| Compound | Symmetry | Functional | Heat of formation [eV/atom] |
|---|---|---|---|
| NiAg$_{3}$ | No. 123 | PBEsol | 0.14 |